Calculated properties

hexagonal Y4MnOSe6 (No. 186), Mn–Y exchange defect, charge: 0 | r²SCAN | swap energy ΔE_swap for two nearby atoms 1.41 eV
Sn3GeO8 (Immm), Ge and Sn on each other's sites, charge: 0 | r²SCAN | swap energy ΔE_swap for two nearby atoms -0.19 eV
tetragonal PZT 75/25 (No. 107), Ti–Zr exchange defect, charge: 0 | r²SCAN (remark: Another defect let the crystal relax to a form that is 3 meV per atom lower, so the crystal is unstable at 0 K, and these numbers are for the undistorted form) | swap energy ΔE_swap for two nearby atoms -0.13 eV
orthorhombic Fe3B (Pnma), B and Fe on each other's sites, charge: 0 | r²SCAN | swap energy ΔE_swap for two nearby atoms 2.44 eV
NbPd9Cu2 (P4/mmm), Cu and Nb on each other's sites, charge: 0 | r²SCAN | swap energy ΔE_swap for two nearby atoms -0.27 eV
tetragonal LaFe9Si4 (No. 140), Fe–Si exchange defect, charge: 0 | r²SCAN | swap energy ΔE_swap for two nearby atoms 0.60 eV
HfZr4N (C2/c), Hf and Zr on each other's sites, charge: 0 | r²SCAN | swap energy ΔE_swap for two nearby atoms -0.04 eV
gamma-sodium ferrite, Fe–Na exchange defect, charge: 0 | r2SCAN+U | swap energy ΔE_swap for two nearby atoms 2.20 eV
dzharkenite (iron diselenide), Fe–Se exchange defect, charge: 0 | r²SCAN | swap energy ΔE_swap for two nearby atoms 5.61 eV
orthorhombic MgHg2Se2S (No. 36), Hg–Mg exchange defect, charge: 0 | r2SCAN+rVV10 | swap energy ΔE_swap for two nearby atoms 0.10 eV
rhombohedral manganese bismuth telluride (No. 166), Bi–Mn exchange defect, charge: 0 | r2SCAN+rVV10 | swap energy ΔE_swap for two nearby atoms 0.37 eV
orthorhombic scandium sesquiselenide (No. 70), Sc–Se exchange defect, charge: 0 | r²SCAN (remark: ends as another defect, in which an exchanged atom lies far from the site that it was given) | swap energy ΔE_swap for two nearby atoms 6.58 eV
Ba4Zr3O10 (I4/mmm), Ba and Zr on each other's sites, charge: 0 | r²SCAN | swap energy ΔE_swap for two nearby atoms 5.36 eV
alpha-copper divanadate, copper–vanadium anti-site defect pair, charge: 0 | r²SCAN | swap energy ΔE_swap for two nearby atoms 2.32 eV
NbAu2 (P6/mmm), Au and Nb on each other's sites, charge: 0 | r²SCAN | swap energy ΔE_swap for two nearby atoms 2.65 eV
orthorhombic Sc2ZrN2 (No. 71), Sc–Zr exchange defect, charge: 0 | r²SCAN | swap energy ΔE_swap for two nearby atoms 0.02 eV
rhombohedral hafnium(IV) sulfide (No. 166), Hf–S exchange defect, charge: 0 | r2SCAN+rVV10 (remark: ends as another defect, in which an exchanged atom lies far from the site that it was given) | swap energy ΔE_swap for two nearby atoms 9.54 eV
trigonal carborundum (No. 156), C–Si exchange defect, charge: 0 | r²SCAN | swap energy ΔE_swap for two nearby atoms 5.92 eV
tetragonal RbCu4Se3 (No. 123), Cu–Rb exchange defect, charge: 0 | r²SCAN (remark: ends as another defect, in which an exchanged atom lies far from the site that it was given) | swap energy ΔE_swap for two nearby atoms 1.93 eV
hexagonal Zr3Ti2Ga3 (No. 193), Ti–Zr exchange defect, charge: 0 | r²SCAN | swap energy ΔE_swap for two nearby atoms 0.52 eV
monoclinic yttrium ultraphosphate (No. 15), O–P exchange defect, charge: 0 | r²SCAN (remark: ends as another defect, in which an exchanged atom lies far from the site that it was given) | swap energy ΔE_swap for two nearby atoms 9.15 eV
YCu2Si2 (I4/mmm), Cu and Si on each other's sites, charge: 0 | r²SCAN | swap energy ΔE_swap for two nearby atoms 1.55 eV
hexagonal HfNiAl (No. 189), Al–Ni exchange defect, charge: 0 | r²SCAN | swap energy ΔE_swap for two nearby atoms 1.50 eV
monoclinic SrVO3 (No. 11), strontium–vanadium anti-site defect pair, charge: 0 | r2SCAN+U (remark: ends as another defect, in which an exchanged atom lies far from the site that it was given) | swap energy ΔE_swap for two nearby atoms 3.82 eV